DFT results

1. weberite calcium pyroantimonate, Sb_i: r2SCAN with HSE06 band edges (remark: further charges may be stable) unpaired-spin count for q = +5 0.00, unpaired-spin count for q = +3 0.00, unpaired-spin count for q = +2 1, unpaired-spin count for q = +1 0.00
2. trigonal InSiSe3 (#162), V_Se: r2SCAN+rVV10 with HSE06 band edges unpaired-spin count for q = +2 0.00, unpaired-spin count for q = +1 1, unpaired-spin count for q = 0 0.00
3. orthorhombic Be2PN3 (#36), N_i: r2SCAN with HSE06 band edges unpaired-spin count for q = +2 1, unpaired-spin count for q = +1 0.00, unpaired-spin count for q = 0 1, unpaired-spin count for q = -1 0.00, unpaired-spin count for q = -3 0.00
4. monoclinic lanthanum calcium oxyborate (Ca4LaO(BO3)3) (#8), V_O, site 2a at 0.17 0 0.08: r2SCAN with HSE06 band edges unpaired-spin count for q = +2 0.00, unpaired-spin count for q = +1 1, unpaired-spin count for q = 0 0.00, unpaired-spin count for q = -1 1, unpaired-spin count for q = -2 0.00
5. calcite-type indium borate (#167), V_B: r2SCAN with HSE06 band edges (remark: further charges may be stable) unpaired-spin count for q = +2 1, unpaired-spin count for q = +1 0.00, unpaired-spin count for q = -1 0.00, unpaired-spin count for q = -2 1, unpaired-spin count for q = -3 0.00
6. triclinic Bi25GaO39 (#1), Bi_Ga: r2SCAN with HSE06 band edges (remark: further charges may be stable) unpaired-spin count for q = +2 0.00, unpaired-spin count for q = +1 1, unpaired-spin count for q = 0 0.00
7. rock-salt BaS (Fm-3m), interstitial Ba: r2SCAN+rVV10 with HSE06 band edges (remark: further charges may be stable) unpaired-spin count for q = +2 0.00, unpaired-spin count for q = +1 1
8. tetragonal Ba3InSe4Br (#140), La_Ba, site 8h at 0.15 0.65 0: r2SCAN+rVV10 with HSE06 band edges unpaired-spin count for q = +1 0.00, unpaired-spin count for q = 0 1, unpaired-spin count for q = -1 0.00